DFT results

formula & space group & case & method & QP energy gap Eg from HSE06-based G0W0 [eV] & spin-conserving Eg^dir (G0W0/HSE06) [eV] & spin splitting of the conduction band edge (HSE06+G0W0) [eV] & valence band edge spin splitting (HSE06+G0W0) [eV] \\
\hline
Na₄NbO₅ & #15 & start: HSE06 & G0W0 from HSE06 & 2.84 & 2.90 & 3.69 & 0.11 \\